tetragonal MgHf₂ [I4/mmm] / r²SCAN, with independent particles / Im(ñ) of the film at 193 nm 2.26 / real part of the film's complex refractive index at 193 nm 1.16 / layer thickness d (OD = 3, λ = 193 nm) 49 nm
orthorhombic YAlSe₃ [Cmcm], bands: hse06, direction: fastest, kelvin: 300, field: 100, length: 50 / ensemble Monte Carlo (on r²SCAN's valleys corrected by HSE06) / average electron transit velocity for the first 50 nm traveled in a 100 kV/cm field 1.01 10⁷ cm/s / electron drift mobility in the field direction from Monte Carlo simulation 150 cm²/(V s)
trigonal Sr₅Nb₄O₁₅ [P3̄m1], (0001) facet / DFT (r2SCAN) / ionization energy 5.39 eV
tetragonal LaIr₂Al₂ [P4/nmm] / Eliashberg theory (on r²SCAN's linear response, with PBEsol's spin-orbit correction) / λ⟨ω²⟩ (r2SCAN, with any SOC correction) 139 meV² / ω_log (r2SCAN, with any SOC correction) 9.9 meV